Task: estimate the HSE06//r2SCAN+rVV10 result for the removal of one surface atom as SiF3(g) on H-passivated Si(111) slab, one H per top Si atom, with 2.6 HF per square nanometre adsorbed on it (surface area of 1.15 nm² per cell) (remark: not checked against measurements; a rebuilt layer, which a real surface needn't reach; an upper bound).
Answer: energy cost of removal at the easiest site found, with any ligands abstracted from the surface 2.95 eV